DFT results

r2SCAN+rVV10 gives C4H14N2O16Se6Zn2 in P-1, triclinic an energy of formation of -0.72 eV per atom.
r2SCAN meta-GGA gives PdZn2In in P63/mmc, hexagonal an energy of formation of -0.25 eV per atom.
r2SCAN meta-GGA gives LaCuInGa2 in Imm2, orthorhombic an energy of formation of -0.56 eV per atom.
r2SCAN meta-GGA predicts that CaY2Zn9 in R-3m, rhombohedral has an energy of formation of -0.33 eV per atom.
r2SCAN+rVV10 predicts that C7H8N2O3S in P-1 has an energy of formation of -0.34 eV per atom.
r2SCAN meta-GGA predicts that Ca2Cu5Al12 in R-3m has an energy of formation of -0.22 eV per atom.
r2SCAN meta-GGA gives HfGa2Al in P4/mmm, tetragonal an energy of formation of -0.38 eV per atom.
r2SCAN meta-GGA gives 3R-CaGe2 in R-3m an energy of formation of -0.56 eV per atom.
r2SCAN meta-GGA predicts that LaRhPdSbAs in P4/nmm, tetragonal has an energy of formation of -1.07 eV per atom.
r2SCAN meta-GGA predicts that V3Zn3C in Fd-3m, cubic has an energy of formation of -0.30 eV per atom.
r2SCAN meta-GGA gives Cs4OsO6 in R-3c, rhombohedral an energy of formation of -1.54 eV per atom.
r2SCAN meta-GGA predicts that Rb2CaCd2O4 in C2/m, monoclinic has an energy of formation of -1.67 eV per atom.